First-principles data

orthorhombic IrSc3O7 (C222_1), neutral O monovacancy (V_{O}) (site 4 of 5), 44-atom supercell | r²SCAN (remark: not the ground state; doubtful: the average over energy may be far from the value at the Fermi level itself, and can even change the other way) | average DOS within approximately ±0.4 eV of the Fermi level: 0.155 states/eV per atom | spin polarization near the Fermi level: -78.99 %
Sc3ZnAl2 (P4/mmm), Li substituting for Zn, 1 in 4 | PBEsol | average DOS within approximately ±0.4 eV of the Fermi level: 0.617 states/eV per atom
monoclinic Co3Ir6ScZr2 (C2/m) | optB88-vdW+SOC | average DOS within approximately ±0.4 eV of the Fermi level: 1.188 states/eV per atom | largest atomic spin magnetic moment: 0.471 Bohr magnetons | maximum on-site orbital magnetic moment (absolute value): 0.058 Bohr magnetons
trigonal InPd3Hf2 (P-3m1), substitutional Cd on the In site (Cd_{In}), substitution level 1/6 | PBEsol | average DOS within approximately ±0.4 eV of the Fermi level: 0.635 states/eV per atom
trigonal ZnCuO2 (P3m1) | MS2 | average DOS within approximately ±0.4 eV of the Fermi level: 0.732 states/eV per atom
trigonal SnIr (P-3m1), substitutional Pt on the Ir site (Pt_{Ir}), substitution level 1/18 | PBEsol | average DOS within approximately ±0.4 eV of the Fermi level: 0.429 states/eV per atom
hexagonal InPd3 (P6_3/mmc), neutral In-on-Pd antisite defect (In_{Pd}), 24-atom supercell | HSE06 | average DOS within approximately ±0.4 eV of the Fermi level: 0.252 states/eV per atom
tetragonal Ru6NbTa (P4/mmm) | HSE06 | average DOS within approximately ±0.4 eV of the Fermi level: 0.847 states/eV per atom | excess enthalpy over a mechanical mixture of Pm-3m NbRu3 and Pm-3m TaRu3: -0.679 meV atom⁻¹
tetragonal AlAg3Au4 (P4/mmm), neutral Al monovacancy (V_{Al}), 32-atom supercell | r²SCAN | average DOS within approximately ±0.4 eV of the Fermi level: 0.266 states/eV per atom
V8Rh (I4/mmm), neutral V vacancy (next to 2 Rh and 6 V), 27-atom cell | r2SCAN+rVV10+SOC | average DOS within approximately ±0.4 eV of the Fermi level: 1.181 states/eV per atom
rhombohedral Zr2Ti4C5 (R-3m) | MS1 | average DOS within approximately ±0.4 eV of the Fermi level: 0.455 states/eV per atom
SrRu2BGe2 (P4/mmm), Ba substituting for Sr, 1 in 4 | optB88-vdW | average DOS within approximately ±0.4 eV of the Fermi level: 0.438 states/eV per atom
Nb5Al (C2/m) | r²SCAN | average DOS within approximately ±0.4 eV of the Fermi level: 0.907 states/eV per atom
orthorhombic AuV12Si3 (Pmmm), substitutional Ta on the vanadium site (Ta_{V}) (site 4 of 5), substitution level 1/24 | SG4 | average DOS within approximately ±0.4 eV of the Fermi level: 1.191 states/eV per atom
RbAgBr3 (I4/m) | mTASK | average DOS within approximately ±0.4 eV of the Fermi level: 0.208 states/eV per atom
monoclinic Cu4Au8Ba (C2/m) | AM05 | average DOS within approximately ±0.4 eV of the Fermi level: 0.248 states/eV per atom